Crystal & Symmetry & System & Theory & Electronic density of states near the Fermi level (within about 0.2 eV) [states/eV per atom] \\
\hline
Rh4Cu2In2BC & I4/mmm & +4.5% shear strain between [110] and [001] & AM05 & 0.331 \\